Computed values

- W(CO)6* on W(110): rev-vdW-DF2 (remark: this method missed its lab check) energy of adsorption (negative = exothermic) -0.38 eV, reaction energy to form it from solid tungsten and gaseous CH4, H2O and H2 11.16 eV
- amorphous In-Ga-Zn oxide (In:Ga:Zn = 1:3:6), Zn atom (neighbours O at 1.97, 1.99, 2.00 and 2.03 Å; nearest metal Zn at 2.82 Å; 2.4 Å from the defect) at an O vacancy (charge +1; the missing O was bonded to 2 Ga and 1 Zn; nearest metals Ga at 1.1 Å, Ga at 2.1 Å, Zn at 2.4 Å, Zn at 3.1 Å and Zn at 3.6 Å): HSE06 on r2SCAN geometries (remark: not checked against measurements; a learned potential made the glass; the isotropic part lacks core polarization; this form is never the stable one in HSE06) a_iso(⁶⁷Zn) -5.7 MHz, principal ⁶⁷Zn hyperfine coupling constant of smallest magnitude -5.5 MHz, intermediate-magnitude principal value of the ⁶⁷Zn hyperfine tensor -5.8 MHz, principal ⁶⁷Zn HFCC (largest in magnitude) -5.9 MHz
- SiH2I adsorbate on TaSi2(10-12), Si-terminated: rev-vdW-DF2 (remark: this method missed its lab check) formation energy relative to SiH4(g), HI(g) and H2(g) -1.77 eV
- amorphous In-Ga-Zn oxide (In:Ga:Zn = 4:1:1), O atom (bonded to 2 In, 1 Ga and 1 Zn at 1.93 to 2.26 Å), defect-free, quenched sample 3: HSE06 on r2SCAN geometries (remark: such values missed their lab check; a learned potential made the glass) nuclear quadrupole coupling constant C_Q of ¹⁷O 3.23 MHz